crystal; symmetry; theory; modulus of rigidity [GPa]; Young modulus [GPa]; Poisson's ratio σ; mass density [g/cm^3]; modulus of hydrostatic compression [GPa]; universal anisotropic index; experimental value
AuCsCl₄; No. 15; r²SCAN+rVV10; 3.6; 9.8; 0.38; 4.34; 12.8; 9.4; density 4.118 g/cm³ (monoclinic)
Pu2O3; Ia-3; r²SCAN; 44.9; 120; 0.34; 10.7; 125; 0.17; density 10.2 g/cm³ (cubic, theoretical density)
AlRu₃Ge₂; No. 123; r²SCAN; 84.9; 227; 0.34; 9.79; 232; 1.4; -
SrCaZn2Bi4; I4mm; r²SCAN+rVV10; 20.6; 52.9; 0.28; 8.05; 37.5; 0.86; -
Mn₂Mo₃TiB₄; No. 38; r²SCAN; 185; 445; 0.20; 7.62; 249; 0.21; -
MnGe₆Se₈; No. 148; r²SCAN+rVV10; 15.2; 38.4; 0.27; 5.04; 22.8; 4.8; -
NiYSiC; No. 129; r²SCAN; 71.0; 183; 0.29; 5.42; 146; 0.25; -
colusite CrCu₁₃Ge₃S₁₆; -; r²SCAN; 36.3; 95.2; 0.31; 4.61; 83.5; 0.64; -